First-principles data

HSE06 gives tetragonal Sn4TeSe4 [I4/m] a theoretical E_gap with SO coupling of 0.00 eV. r2SCAN+rVV10 gives orthorhombic RbInTe [Cmcm] an ε″ (interband, 3 eV) of 6.2 and an ε″ (interband, 5 eV) of 5.9. r2SCAN gives hexagonal GdPdPtIn [P63mc] an electric field gradient Vzz at Gd of -8.87 ×10²¹ V/m², an EFG asymmetry (Gd) of 0.00, an abs(CQ) for Gd of 272 MHz, a highest Gd NQR frequency of 136 MHz, an electric field gradient Vzz at Pd of -3.75 ×10²¹ V/m² and an EFG asymmetry (Pd) of 0.00. r2SCAN predicts that monoclinic magnesium pyrovanadate [C2/c] has a VB1–VB2 splitting of 0.00 eV. r2SCAN predicts that tetragonal FeCoRh4 [P4/mmm] has a mean atoms-in-molecules (AIM) basin volume for Fe of 10.0 Å³, a mean atoms-in-molecules (AIM) basin volume for Co of 10.3 Å³ and a mean atoms-in-molecules (AIM) basin volume for Rh of 14.7 Å³. r2SCAN predicts that YScTeS [R3m] has an EF-referenced center of mass of the occupied Te 5p partial DOS of -4.06 eV, a S 3p PDOS per atom integrated over occupied states of 4.6 and an EF-referenced center of mass of the occupied S 3p partial DOS of -5.79 eV. r2SCAN gives KAcTiO4 [P4/nmm] an electron density-of-states effective mass of 2.4 m₀, a conduction band effective density of states Nc at room temperature of 9.2e+19 per cm³, an energy separation to the next conduction band of 0.00 eV, an effective hole mass of 7.5 m₀, a mdh* of 16 m₀ and an effective valence band density of states (300 K) of 1.6e+21 per cm³. r2SCAN+rVV10 predicts that orthorhombic YGaS3 [Ama2] has a me* along a of 0.26 m₀ and a me* along c of 0.98 m₀.